formula; symmetry; theory; magnetic moment [μB/atom]
Cr2TlSbO6; R-3; r2SCAN+rVV10; 0.00
La2HfO4Te; P4/mmm; PBE; 0.00